DFT results

Crystal  Space group  System  Functional  Remark  Net spin on all the Co atoms [electrons]  Net spin on all the La atoms [electrons]  Net spin on all the O atoms [electrons]
hexagonal lanthanum oxide  No. 164  Co(La) center, q = +2, S = 3, approx. Cs point group  DFT-HSE06  a lower, rearranged state exists  3.24  0.01  2.75